KAgC2N2 (space group R-3m); PBEsol; electron band mass: 0.79 m₀
MgCu₅S₅Se (space group P3m1, trigonal), -0.75% biaxial strain in the (0001) plane; r2SCAN; DOS within ~0.4 eV of E_F: 0.663 states/eV per atom; E_strain: 0.810 meV per atom; average in-plane normal stress (+ tensile, − compressive): -0.889 GPa
Nb₄Al (space group Fmmm, orthorhombic), -0.75% uniaxial strain along [001]; PET-OMAD-S (machine-learned potential); E_strain: 0.288 meV per atom; stress along the uniaxial loading direction (positive for tension): -0.753 GPa
Pb₅ZnSe₆ (space group C2/m, monoclinic), +1% uniaxial strain along [001]; r2SCAN; longest center-to-vertex distance in the Zn coordination polyhedron: 2.447 Å; mean transverse normal strain: -0.281 %
Mn₄Pt₂CuAg (space group C222, orthorhombic), +3% biaxial strain in the (001) plane; HISS (remark: doubtful: the result may have an error that comes from the set-up or the analysis); net magnetization: 0.03 μB per atom
LuBiC₃N₆ (space group R3, rhombohedral); mTASK (remark: doubtful); hole effective mass m_h* harmonically averaged over directions: 2.520 m₀
MoCrPt₆ (space group P4/mmm, tetragonal), +2% biaxial strain in the (100) plane; PBEsol; c lattice constant: 7.954 Å; crystal density: 18.21 g/cm³; average nearest-neighbor distance ⟨d_NN⟩: 2.739 Å; minimum distance from Pt to its nearest neighbors: 2.734 Å; longest center-to-vertex distance in the Pt coordination polyhedron: 2.829 Å; out-of-plane strain ε_⊥ for the (100) orientation: -2.273 %
ScInS2 (space group P63/mmc), -0.5% biaxial strain in the (10-10) plane; r2SCAN; electron band mass: 0.41 m₀